At the r²SCAN+rVV10 with HSE06 band edges level, P21/c TaON(100) on R-3m Bi2Se3(0001) shows a VBO (film − the substrate) of -1.58 eV.
At the r²SCAN+rVV10 with HSE06 band edges level, tetragonal GeO2(110) with an AlSb(110) overlayer shows a VBO (film − the substrate) of 3.28 eV and a CBO (film − the substrate) of 1.08 eV.
According to r²SCAN+rVV10, Pbcn Mo2C(101) on P-31m InSiTe3(0001) (remark: this method failed a lab check: work of separation) has a work of separation per unit area of 2.11 J m⁻².
According to r²SCAN+rVV10, AcOBr(001) on top of cubic CdSe(100) has a work of separation per unit area of 0.50 J m⁻², a shortest distance across the interface of 3.00 angstrom and an interface dipole Δ of 0.17 eV.
At the r²SCAN+rVV10 with HSE06 band edges level, R-3m BaTiF6(01-12) on Pmmn CrSBr(001) shows a VBO (film − the substrate) of -3.33 eV and a CBO (film − the substrate) of 1.58 eV.
According to r²SCAN+rVV10 with HSE06 band edges, Cu2ZnSiS4(110) with a Pr2O2S(01-11) overlayer (remark: 4f levels left out) has a VBO (film − the substrate) of -1.33 eV and a CBO (film − the substrate) of -0.16 eV.
At the r²SCAN with HSE06 band edges level, the Nb3In/O-terminated diamond(111) metal-semiconductor junction (remark: this method failed its lab check) shows an Ec − EF at the interface of 3.57 eV and an EF − Ev at the interface of 1.73 eV.
At the r²SCAN+rVV10 with HSE06 band edges level, BAs(110) with a WN(10-10) overlayer (remark: this method failed a lab check: a barrier's change between two metals on one substrate) shows an Ec − EF at the interface of 1.54 eV and an EF − Ev at the interface of 0.21 eV.
At the r²SCAN+rVV10 level, HfO2(011) [Pbca] on top of Al(111) (remark: an idealized interface; this method failed its lab check) shows an inverse areal capacitance of the interface with ions free to relax of 0.1 m²/F and a relaxed-ion interfacial contribution to the equivalent oxide thickness of 0.0 angstrom.
According to r²SCAN+rVV10, rhombohedral LaAlO3(01-12) on top of Ir(100) (remark: an idealized interface; this method failed its lab check) has an inverse areal capacitance of the interface with ions free to relax of 1.0 m²/F and a relaxed-ion interfacial contribution to the equivalent oxide thickness of 0.3 angstrom.
According to r²SCAN+rVV10, the Y(0001)–Sc2O3(110) interface (remark: this method failed a lab check: a work of adhesion's change between two substrates) has an interface separation energy of 1.73 J m⁻², an adhesion work (no more than twice the surface energy of the metal) of 1.73 J m⁻² and a wetting angle of 64 °.
According to dielectric-dependent PBE0, amorphous Hf0.5Mg0.5O0.91N0.39 on 4H-SiC (remark: a learned potential made the glass) has a theoretical insulator band gap of 4.357 eV.